Computed values

formula, space group, case, method, mean distance from S to 3 Si neighbours (for the defect's S) [Å]
4H-SiC, P63mc, "S on C's site next to S on C's site, 4H polytype, charge 0, Cs symmetry", PBEsol at r²SCAN's lattice, 2.174